{"formula": "F6GaInSi", "sg": "P3m1, trigonal", "xc": "r²SCAN", "vibrational Helmholtz free energy at 298 K [meV per atom]": -3}
{"formula": "AuCuSe3Te", "sg": "P21/m, monoclinic", "case": "positive charge carriers (holes)", "xc": "r²SCAN with spin–orbit coupling", "remark": "The undoped crystal's own electrons and holes change the coefficient by 10 μV/K or more up to 10¹⁹ per cm³ at 300 K, up to 10²⁰ at 600 K and up to 10²⁰ at 900 K, and the second set's often at heavier doping and lower temperature too. Those values, of which some even have their sign reversed, hang on the gap, and on giving electrons and holes the same relaxation time. r2SCAN usually makes a gap too narrow. HSE06 gives these bands a gap of 0.37 eV", "900 K Seebeck coefficient when doped to 1e+19 carriers per cubic centimeter [uV/K]": -6}
{"formula": "MgO6Sr2Te", "sg": "C2/m, monoclinic", "case": "Sr_Mg, in the growth regime where the defect forms most readily", "xc": "r²SCAN with HSE06 band edges", "E_f(q = +1, E_F = E_VBM) [eV]": 1.25}
{"formula": "Ba2NiRuSi2", "sg": "P-4m2", "xc": "r²SCAN+rVV10", "cell volume per atom [Å³/atom]": 26.6}
{"formula": "BaTi5O11 (barium pentatitanate)", "sg": "P21/c, monoclinic", "case": "Mn_Ti, 4e Wyckoff site, (x, y, z) = (0.49, 0.17, 0.07)", "xc": "HSE", "remark": "further charges may be stable", "ZPL (h⁺ capture at q = -1) [eV]": 2.54, "Franck–Condon shift for hole capture at charge -1 [eV]": 1.33, "⟨ħω⟩ (h⁺ capture, initial q = -1) [meV]": 70, "lower bound on the Huang–Rhys factor S for hole capture in charge state -1": 18.9, "classical barrier ΔE_b for non-radiative hole capture in the -1 charge state [eV]": 0.27, "vertical emission energy for radiative hole capture by the -1 state [eV]": 1.20}
{"formula": "orthorhombic osmium(VI) fluoride", "xc": "r²SCAN+rVV10", "magnetic moment per atom [Bohr magnetons per atom]": 0.00}
{"formula": "Y2TiVO6", "sg": "P21/c", "xc": "r²SCAN with spin–orbit coupling", "orbital contribution to the Ti magnetic moment with spins oriented along the a axis [μB]": -0.001, "orbital contribution to the V magnetic moment with spins oriented along the a axis [μB]": -0.025, "Ti orbital moment for magnetization along [0.97 0 1] [μB]": -0.005, "V orbital moment for magnetization along [0.97 0 1] [μB]": -0.025}
{"formula": "Mg5SeTe4", "sg": "P3m1, trigonal", "case": "positive charge carriers (holes)", "xc": "HSE06 with spin–orbit coupling", "300 K Seebeck coefficient when doped to 1e+18 carriers per cubic centimeter [uV/K]": 379, "300 K Seebeck coefficient when doped to 1e+19 carriers per cubic centimeter [uV/K]": 184, "300 K Seebeck coefficient when doped to 1e+20 carriers per cubic centimeter [uV/K]": 73, "300 K Seebeck coefficient when doped to 1e+21 carriers per cubic centimeter [uV/K]": 42}
{"formula": "orthorhombic barium difluoride", "case": "Cl_F, 4c site (0.47, 0.25, 0.83), most favorable growth conditions for this defect", "xc": "r²SCAN with HSE06 band edges", "formation energy with the Fermi level at midgap [eV]": 0.72}
{"formula": "full-Heusler Fe2GaTa", "xc": "r²SCAN", "remark": "The state that began with all its spins parallel has lost its moments, and lies 14 meV per spin above this order in r2SCAN, which is far less than parallel spins do in the model. So its spins don't follow the model, and none of these values can be relied on", "antiferromagnetic ordering temperature [K]": 509, "mean-field ordering temperature [K]": 809, "magnon bandwidth [meV]": 710, "maximum spin-wave velocity [km s⁻¹]": 120}
{"formula": "IrNiPu", "sg": "Imma, orthorhombic", "xc": "r²SCAN", "V_zz at the Ir nucleus [×10²¹ V/m²]": -25.2, "EFG asymmetry parameter η at the Ir site": 0.33}
{"formula": "CPtV2", "sg": "P63/mmc, hexagonal", "xc": "r²SCAN", "V_zz at the Pt nucleus [×10²¹ V/m²]": -3.45, "EFG asymmetry parameter η at the Pt site": 0.00}
{"formula": "CsH6LiOs", "sg": "Cm, monoclinic", "case": "189Os Mössbauer spectroscopy", "xc": "r²SCAN", "signed quadrupole coupling constant (QCC) of Os [mm/s]": 28.51, "V_zz at the Os nucleus [×10²¹ V/m²]": 40.0, "EFG asymmetry parameter η at the Os site": 0.07}
{"formula": "O8SnSrV2", "sg": "C2/c, monoclinic", "case": "Sb_Sn, in the growth regime where the defect forms most readily", "xc": "r²SCAN with HSE06 band edges", "remark": "further charges may be stable", "formation energy with the Fermi level at midgap [eV]": -0.56}
{"formula": "FeRh4Zn3", "sg": "Pmmm, orthorhombic", "xc": "r²SCAN with spin–orbit coupling", "MAE/V [MJ/m³]": 0.064, "magnetocrystalline anisotropy energy [meV per magnetic atom]": 0.043}
{"formula": "SrIn2O4", "sg": "Pnma", "case": "interstitial In, in the growth that favours it most", "xc": "r²SCAN with HSE06 band edges", "remark": "further charges may be stable", "formation energy with the Fermi level at midgap [eV]": 2.39}
{"formula": "tetragonal copper cadmium germanium selenide", "case": "Sb_Ge", "xc": "HSE", "(+/0) thermodynamic transition level above the valence band edge [eV]": 0.71, "(+/0) thermodynamic transition level below the conduction band edge [eV]": 0.14}
{"formula": "Ba3CdTa2O9 (barium cadmium tantalate)", "sg": "P-3m1, trigonal", "case": "Li_Cd, in the growth regime where the defect forms most readily", "xc": "r²SCAN with HSE06 band edges", "formation energy with the Fermi level at midgap [eV]": -0.53}
{"formula": "CdO5Zn4", "sg": "I-4m2, tetragonal", "case": "F_O, 4f site at (0, 0.5, 0.06), at the chemical potential limit giving the lowest defect formation energy", "xc": "r²SCAN with HSE06 band edges", "remark": "further charges may be stable", "E_f(q = 0, E_F = E_VBM) [eV]": 0.26}
{"formula": "AuHf3In2", "sg": "P4/mmm, tetragonal", "xc": "r²SCAN", "V_zz at the Au nucleus [×10²¹ V/m²]": -22.1, "EFG asymmetry parameter η at the Au site": 0.00, "Au NQCC (absolute value) [MHz]": 292, "highest ν_NQR(Au) [MHz]": 146}
{"formula": "La6CuAu", "sg": "I4/mmm", "case": "197Au Mössbauer spectrum", "xc": "r²SCAN", "Mössbauer quadrupole splitting of gold [mm/s]": -0.62, "V_zz at the Au nucleus [×10²¹ V/m²]": -5.82, "EFG asymmetry parameter η at the Au site": 0.00}
{"formula": "Ba3IrMgO9Ru", "sg": "P-3m1, trigonal", "xc": "r²SCAN shifted to the HSE06 gap", "direct absorption coefficient at 589 nm [per μm]": 8.6}
{"formula": "F6FrHgRb2", "sg": "P21/c, monoclinic", "xc": "r²SCAN", "V_zz at the Hg nucleus [×10²¹ V/m²]": -19.1, "EFG asymmetry parameter η at the Hg site": 0.11, "Hg NQCC (absolute value) [MHz]": 179, "highest ν_NQR(Hg) [MHz]": 89.5}
{"formula": "Si3N4 glass", "case": "Ni_Si, Δμ_Ni = 0 (fcc Ni), Δμ_Si = 0 (elemental Si), E_F − E_VBM = 0, site average", "xc": "r²SCAN", "remark": "the same calculation in HSE06 failed its lab check in oxides; a learned potential made the glass", "formation energy of the defect with charge 0 [eV]": 5.50, "formation energy of the defect with charge -1 [eV]": 5.80, "formation energy of the defect with charge -2 [eV]": 7.19, "formation energy of the defect with charge -3 [eV]": 10.13}
{"formula": "AlCu2GaO4", "sg": "P-3m1, trigonal", "xc": "r²SCAN with spin–orbit coupling", "σ_a/τ (undoped, 900 K) [×10¹⁸ per Ω m s]": 0.00051, "intrinsic electrical conductivity in the c direction divided by the relaxation time at 900 K [×10¹⁸ per Ω m s]": 0.00058}
{"formula": "CaIrO6Sn", "sg": "P-31c, trigonal", "xc": "r²SCAN with spin–orbit coupling", "Ir orbital moment for magnetization along [0.31 0 1] [μB]": -0.027, "O orbital moment for magnetization along [0.31 0 1] [μB]": 0.011, "μ_orb of Ir (spins ∥ [120]) [μB]": -0.006, "μ_orb of O (spins ∥ [120]) [μB]": 0.011}
{"formula": "SiC (carborundum)", "sg": "P3m1, trigonal", "case": "Al_C, Wyckoff 1c, x = 2/3, y = 1/3, z = 0.95", "xc": "HSE", "remark": "further charges may be stable", "(3+/2+) thermodynamic transition level above the valence band edge [eV]": 0.65}
{"formula": "H9InN2O8P2", "sg": "Fdd2, orthorhombic", "case": "positive charge carriers (holes)", "xc": "HSE06 with spin–orbit coupling", "remark": "The holes are so heavy that they may hop rather than move in bands, which the calculation assumes", "maximum S²σ/τ at 900 K [×10¹⁰ W/(m K² s)]": 8.9}
{"formula": "MgMnPt4Al2", "sg": "R-3m", "xc": "r²SCAN", "Mn NQCC (absolute value) [MHz]": 0.520, "highest ν_NQR(Mn) [MHz]": 0.156}
{"formula": "rhombohedral lanthanum aluminum oxide", "sg": "R-3c, rhombohedral", "case": "nearest-neighbor Ca_La–Ca_La pair", "xc": "HSE", "remark": "the host may rearrange around Ca_La–Ca_La(0)", "binding energy of the complex (energy released on pairing) for neutral defects [eV]": 0.57}
{"formula": "AuNiZn3", "sg": "P21/m, monoclinic", "xc": "r²SCAN", "Au NQCC (absolute value) [MHz]": 61.7, "highest ν_NQR(Au) [MHz]": 32.2}
{"formula": "Fe2Rh5Ir2", "sg": "P-1", "case": "193Ir Mössbauer spectrum", "xc": "r²SCAN", "Mössbauer quadrupole splitting of iridium [mm/s]": 0.32, "V_zz at the Ir nucleus [×10²¹ V/m²]": 1.96, "EFG asymmetry parameter η at the Ir site": 0.65}